DFT results

Crystal, Symmetry, System, Functional, Remark, Specific surface energy [J m-2]
ZnInAsTe, Pmn21, (010) surface, r2SCAN, -, 0.3
orthorhombic Ba1 Cs1 I3, Cmcm, (130) surface, r2SCAN+rVV10, -, 0.2
tetragonal Ga8 Ir1 Sc2, P4/mmm, (113) surface, r2SCAN, -, 1.1
BaAg2SiTe4, I222, (011) surface, r2SCAN, perhaps lowered by a distortion, 0.3